{"formula": "HNiOCl", "sg": "P63mc", "case": "(11-20) surface, 6.6 Å film", "xc": "HSE06 hybrid DFT", "surface energy [J/m2]": 0.4}